| Crystal | Symmetry | Theory | Remark | Result |
|---|---|---|---|---|
| Ag4Zn3 | I4/mmm | r2SCAN+rVV10 | - | elongation of the equilibrium crystal habit 1; equilibrium morphology flatness 1.05; average surface energy of the equilibrium crystal shape 1.241 J/m^2; 5 nm particle formation energy 0.124 eV per atom; Wadell sphericity of the Wulff polyhedron 0.95 |
| Sr₂FeAl₃O₈ | P2₁ | r2SCAN+U | the magnetic order is undecided | highest magnetic moment on any atom 3.77 Bohr magnetons; saturation magnetic polarisation Js 0.00 T; energy of the lowest non-ferromagnetic order relative to the ferromagnetic state 0.0 meV per magnetic atom |
| In₄GeAs₂Te | I4̄2m | r2SCAN+rVV10 | - | volume per atom 30.1 Å^3/atom |
| Co2Si | Pnma | DFT-PBEsol | the magnetic order is undecided | magnetization M 0.14 μ_B/atom |